First-principles data

At the r²SCAN level, Au on Si's site in diamond cubic Si (Fd-3m) (in its lowest form at each charge) (remark: the spin is unsure) shows a ΔV$_{rel}$ (q = +1, E$_F$ = E$_V$) of 2.5 Å3, a relaxation volume in charge state +1 with the Fermi level at the conduction band minimum of -0.3 Å3, a minimum dE_f/dε over defect orientations for biaxial tensile strain in the (001) plane, q = +1, E$_F$ at the VBM of -98 meV/%, an upper bound over defect orientations of the formation energy change per unit tensile biaxial strain in the (001) plane, charge +1, Fermi level at VBM of 138 meV/%, a strain sensitivity of the defect formation energy under [110] uniaxial tensile stress, signed minimum over orientations (q = +1, Fermi level at VBM) of -46 meV/% and a maximum strain derivative of the defect formation energy over orientations, uniaxial tension along [110], charge state +1, Fermi level at the VBM of 65 meV/%. According to HSE06, interstitial Pt in beta-Ga2O3 (C2/m) (in the lowest form on its migration path) (remark: a rival form or path lies close; not checked against measurements) has a ΔV$_{rel}$ (q = +2, E$_F$ = E$_V$) of 18.8 Å3 and a relaxation volume in charge state +2 with the Fermi level at the conduction band minimum of 33.7 Å3. According to HSE06, mercury replacing aluminum in sapphire (alumina) (global-minimum configuration found for each charge state) (remark: not checked against measurements) has a V$_{rel}$ (q = 0) of 12.7 Å3. According to r²SCAN, carbon replacing silicon in fluorite-type cobalt disilicide (Fm$\bar{3}$m) (remark: not checked against measurements) has a defect relaxation volume of -6.5 Å3, a biaxial strain coefficient of the formation energy, (001) plane, tensile strain positive of 64 meV/% and a formation energy change per unit tensile strain under [100] uniaxial stress of 20 meV/%. At the r²SCAN level, cobalt replacing nickel in nickel disilicide (Fm$\bar{3}$m) (remark: the real crystal may never be dilute in its defects) shows an Ω$_{rel}$ (supercell size: 192 sites) of -3.6 Å3, a shortest defect–Si distance of 2.31 Å and a Bader charge on the Co point-defect atom of -1.01 e. According to PBEsol, boron replacing scandium neighboring a scandium-site vacancy in cubic scandium oxide (Ia$\bar{3}$) (at the global minimum of its migration energy profile) (remark: a rival form or path lies close; not checked against measurements) has a ΔV$_{rel}$ (q = -3, E$_F$ = E$_V$) of 7.1 Å3 and a relaxation volume in charge state -3 with the Fermi level at the conduction band minimum of 4.2 Å3. According to r²SCAN, sulfur replacing oxygen in HZO (Pc) (alloy with ordered site occupancies, energetically preferred defect structure taken separately for each charge) (remark: not checked against measurements) has a V$_{rel}$ (q = 0) of 9.4 Å3, a dE_f/dε for biaxial strain in the (001) plane, tension positive, q = 0 of -222 meV/% and a slope of defect formation energy vs. axial tensile strain, uniaxial stress in the [100] direction, q = 0 of -73 meV/%. At the r²SCAN level, gold replacing copper in θ-copper dialuminide (remark: not checked against measurements) shows a defect relaxation volume of 9.2 Å3, a biaxial strain coefficient of the formation energy, (001) plane, tensile strain positive of -59 meV/% and a formation energy change per unit tensile strain under [100] uniaxial stress of -19 meV/%. According to HSE06, carbon replacing arsenic neighboring a hydrogen interstitial defect in cubic boron arsenide (global-minimum configuration found for each charge state) (remark: not checked against measurements) has a ΔV$_{rel}$ (q = -1, E$_F$ = E$_V$) of -7.1 Å3, a relaxation volume in charge state -1 with the Fermi level at the conduction band minimum of -6.0 Å3, a rate of change of the formation energy with equibiaxial tensile strain in (001), charge -1, Fermi level at the top of the valence band of 98 meV/%, a strain sensitivity of the defect formation energy under [110] uniaxial tensile stress, signed minimum over orientations (q = -1, Fermi level at VBM) of -27 meV/% and a maximum strain derivative of the defect formation energy over orientations, uniaxial tension along [110], charge state -1, Fermi level at the VBM of 124 meV/%. At the r2SCAN (VASP) level, substitutional Se on the Ge site at the I3 (T2) (0001) stacking fault in germanium (P6$_3$/mmc) (in the q = 0 charge state) shows a relaxation volume at a bulk-like site far from the fault plane of 10.0 Å3. At the DD-r2SCAN level, N on O's site next to a vacancy of Zn in wurtzite ZnO (P63mc) (in its lowest form at each charge) (remark: not checked against measurements) shows a ΔV$_{rel}$ (q = +1, E$_F$ = E$_V$) of 12.9 Å3, a relaxation volume in charge state +1 with the Fermi level at the conduction band minimum of 15.4 Å3, a rate of change of the formation energy with equibiaxial tensile strain in (001), charge +1, Fermi level at the top of the valence band of -145 meV/%, a strain sensitivity of the defect formation energy under [100] uniaxial tensile stress, signed minimum over orientations (q = +1, Fermi level at VBM) of -58 meV/% and a maximum strain derivative of the defect formation energy over orientations, uniaxial tension along [100], charge state +1, Fermi level at the VBM of -25 meV/%. According to r²SCAN, Ge on Si's site in RhSi (Pnma) has an Ω$_{rel}$ (supercell size: 192 sites) of 2.5 Å3, a shortest defect–Rh distance of 2.46 Å and a Bader charge on the Ge point-defect atom of 0.39 e. According to PBEsol, palladium replacing tantalum in θ-tantalum nitride (remark: not checked against measurements) has a defect relaxation volume of 0.9 Å3, a biaxial strain coefficient of the formation energy, (001) plane, tensile strain positive of -112 meV/% and a formation energy change per unit tensile strain under [100] uniaxial stress of -40 meV/%. At the r²SCAN level, antisite palladium on the silicon sublattice in palladium silicide (P$\bar{6}$2m) (silicon site at Wyckoff position 1b) (remark: the crystal distorts easily, so it may depend on the cell; a host atom left its site as it relaxed; may depend on the cell's size) shows an Ω$_{rel}$ (supercell size: 180 sites) of 14.1 Å3, a shortest defect–Pd distance of 2.57 Å, a displacement of the Pd defect atom from its site center of 0.57 Å and a Bader charge on the Pd point-defect atom of -0.14 e. At the r²SCAN level, Ti on Ni's site in NiSi (Pnma) shows an Ω$_{rel}$ (supercell size: 192 sites) of 8.9 Å3, a shortest defect–Si distance of 2.41 Å, a displacement of the Ti defect atom from its site center of 0.21 Å and a Bader charge on the Ti point-defect atom of 1.25 e. At the PBEsol level, a phosphorus interstitial defect in calcium fluoride (Fm$\bar{3}$m) (at the global minimum of its migration energy profile) (remark: a rival form or path lies close; not checked against measurements) shows a ΔV$_{rel}$ (q = -1, E$_F$ = E$_V$) of 35.0 Å3 and a relaxation volume in charge state -1 with the Fermi level at the conduction band minimum of 24.1 Å3. At the r²SCAN level, selenium replacing oxygen in IGZO (P2/m) (ordered cation arrangement, most stable geometry at each charge q) (remark: not checked against measurements) shows a ΔV$_{rel}$ (q = +2, E$_F$ = E$_V$) of 21.9 Å3, a relaxation volume in charge state +2 with the Fermi level at the conduction band minimum of 28.2 Å3, a rate of change of the formation energy with equibiaxial tensile strain in (001), charge +2, Fermi level at the top of the valence band of -12 meV/% and a linear coefficient of E$_f$(ε) for uniaxial stress in the [100] direction, ε > 0 in tension, charge state +2, ε$_F$ at the VBM of -20 meV/%. According to DD-r2SCAN, lutetium replacing hafnium in hafnium oxide (Pca2$_1$) (global-minimum configuration found for each charge state) (remark: not checked against measurements) has a ΔV$_{rel}$ (q = -1, E$_F$ = E$_V$) of 5.4 Å3, a relaxation volume in charge state -1 with the Fermi level at the conduction band minimum of 3.6 Å3, a rate of change of the formation energy with equibiaxial tensile strain in (001), charge -1, Fermi level at the top of the valence band of -102 meV/% and a linear coefficient of E$_f$(ε) for uniaxial stress in the [100] direction, ε > 0 in tension, charge state -1, ε$_F$ at the VBM of -8 meV/%. According to HSE06, a germanium interstitial defect in zinc-blende silicon carbide (at the global minimum of its migration energy profile) (remark: not checked against measurements) has a ΔV$_{rel}$ (q = +4, E$_F$ = E$_V$) of 12.2 Å3 and a relaxation volume in charge state +4 with the Fermi level at the conduction band minimum of 10.6 Å3. At the HSE06 level, manganese replacing hafnium in zircon-type hafnium silicate (global-minimum configuration found for each charge state) (remark: not checked against measurements) shows a ΔV$_{rel}$ (q = -1, E$_F$ = E$_V$) of -3.5 Å3 and a relaxation volume in charge state -1 with the Fermi level at the conduction band minimum of -7.5 Å3. At the PBEsol level, a substitutional palladium dopant in silver (remark: this method missed its lab check) shows a defect relaxation volume of -2.7 Å3, a biaxial strain coefficient of the formation energy, (111) plane, tensile strain positive of 23 meV/% and a formation energy change per unit tensile strain under [100] uniaxial stress of 3 meV/%. At the HSE06 level, a vacancy of Ga next to interstitial H in zinc-blende GaP (F-43m) (in its lowest form at each charge) (remark: not checked against measurements) shows a ΔV$_{rel}$ (q = -1, E$_F$ = E$_V$) of -4.4 Å3, a relaxation volume in charge state -1 with the Fermi level at the conduction band minimum of -1.3 Å3, a minimum dE_f/dε over defect orientations for biaxial tensile strain in the (001) plane, q = -1, E$_F$ at the VBM of 4 meV/%, an upper bound over defect orientations of the formation energy change per unit tensile biaxial strain in the (001) plane, charge -1, Fermi level at VBM of 40 meV/%, a strain sensitivity of the defect formation energy under [110] uniaxial tensile stress, signed minimum over orientations (q = -1, Fermi level at VBM) of -15 meV/% and a maximum strain derivative of the defect formation energy over orientations, uniaxial tension along [110], charge state -1, Fermi level at the VBM of 32 meV/%. According to HSE06, zinc replacing silicon in sinoite (disilicon dinitride oxide) (global-minimum configuration found for each charge state) (remark: not checked against measurements) has a ΔV$_{rel}$ (q = -1, E$_F$ = E$_V$) of 11.5 Å3 and a relaxation volume in charge state -1 with the Fermi level at the conduction band minimum of 2.2 Å3. At the r²SCAN level, off-center H on Si's site in WSi2 (I4/mmm) shows an Ω$_{rel}$ (supercell size: 225 sites) of -1.8 Å3, a shortest defect–W distance of 1.76 Å, a displacement of the H defect atom from its site center of 0.88 Å and a Bader charge on the H point-defect atom of -0.29 e. According to r²SCAN, antisite platinum on the aluminum sublattice in platinum dialuminide (Fm$\bar{3}$m) has an Ω$_{rel}$ (supercell size: 192 sites) of 0.7 Å3, a shortest defect–Pt distance of 2.66 Å and a Bader charge on the Pt point-defect atom of -0.80 e. According to DD-r2SCAN, aluminum replacing zirconium neighboring an oxygen-site vacancy in monoclinic zirconia (P2$_1$/c) (global-minimum configuration found for each charge state) (remark: not checked against measurements) has a ΔV$_{rel}$ (q = +1, E$_F$ = E$_V$) of -3.5 Å3, a relaxation volume in charge state +1 with the Fermi level at the conduction band minimum of -3.2 Å3, a rate of change of the formation energy with equibiaxial tensile strain in (001), charge +1, Fermi level at the top of the valence band of 176 meV/% and a linear coefficient of E$_f$(ε) for uniaxial stress in the [100] direction, ε > 0 in tension, charge state +1, ε$_F$ at the VBM of 36 meV/%. According to HSE06, a rhodium interstitial defect in gallium nitride (global-minimum configuration found for each charge state) (remark: not checked against measurements) has a ΔV$_{rel}$ (q = +1, E$_F$ = E$_V$) of 16.6 Å3, a relaxation volume in charge state +1 with the Fermi level at the conduction band minimum of 22.7 Å3, a rate of change of the formation energy with equibiaxial tensile strain in (001), charge +1, Fermi level at the top of the valence band of -396 meV/% and a linear coefficient of E$_f$(ε) for uniaxial stress in the [100] direction, ε > 0 in tension, charge state +1, ε$_F$ at the VBM of -134 meV/%. At the r²SCAN level, oxygen replacing nitrogen in aluminum nitride (global-minimum configuration found for each charge state) (remark: not checked against measurements) shows a ΔV$_{rel}$ (q = +1, E$_F$ = E$_V$) of -0.7 Å3, a relaxation volume in charge state +1 with the Fermi level at the conduction band minimum of 6.1 Å3, a rate of change of the formation energy with equibiaxial tensile strain in (001), charge +1, Fermi level at the top of the valence band of 108 meV/% and a linear coefficient of E$_f$(ε) for uniaxial stress in the [100] direction, ε > 0 in tension, charge state +1, ε$_F$ at the VBM of 39 meV/%. According to HSE06, aluminum replacing tin neighboring an oxygen-site vacancy in rutile tin dioxide (P4$_2$/mnm) (global-minimum configuration found for each charge state) (remark: not checked against measurements) has a ΔV$_{rel}$ (q = +2, E$_F$ = E$_V$) of -4.8 Å3 and a relaxation volume in charge state +2 with the Fermi level at the conduction band minimum of 12.8 Å3. According to r²SCAN, a magnesium-site vacancy in magnesium oxide (global-minimum configuration found for each charge state) (remark: not checked against measurements) has a ΔV$_{rel}$ (q = -2, E$_F$ = E$_V$) of 4.2 Å3, a relaxation volume in charge state -2 with the Fermi level at the conduction band minimum of -15.4 Å3, a rate of change of the formation energy with equibiaxial tensile strain in (001), charge -2, Fermi level at the top of the valence band of -61 meV/% and a linear coefficient of E$_f$(ε) for uniaxial stress in the [110] direction, ε > 0 in tension, charge state -2, ε$_F$ at the VBM of -29 meV/%. At the DD-r2SCAN level, a silicon-vacancy complex in diamond (carbon) (global-minimum configuration found for each charge state) shows a ΔV$_{rel}$ (q = -1, E$_F$ = E$_V$) of 3.0 Å3, a relaxation volume in charge state -1 with the Fermi level at the conduction band minimum of 2.2 Å3, a minimum dE_f/dε over defect orientations for biaxial tensile strain in the (001) plane, q = -1, E$_F$ at the VBM of -203 meV/%, an upper bound over defect orientations of the formation energy change per unit tensile biaxial strain in the (001) plane, charge -1, Fermi level at VBM of -137 meV/%, a strain sensitivity of the defect formation energy under [110] uniaxial tensile stress, signed minimum over orientations (q = -1, Fermi level at VBM) of -270 meV/% and a maximum strain derivative of the defect formation energy over orientations, uniaxial tension along [110], charge state -1, Fermi level at the VBM of 83 meV/%. At the HSE06 level, a copper-site vacancy in cuprite (cuprous oxide) (global-minimum configuration found for each charge state) (remark: not checked against measurements) shows a ΔV$_{rel}$ (q = -1, E$_F$ = E$_V$) of -5.5 Å3, a relaxation volume in charge state -1 with the Fermi level at the conduction band minimum of -9.4 Å3, a rate of change of the formation energy with equibiaxial tensile strain in (001), charge -1, Fermi level at the top of the valence band of 12 meV/%, a strain sensitivity of the defect formation energy under [110] uniaxial tensile stress, signed minimum over orientations (q = -1, Fermi level at VBM) of 0 meV/% and a maximum strain derivative of the defect formation energy over orientations, uniaxial tension along [110], charge state -1, Fermi level at the VBM of 8 meV/%.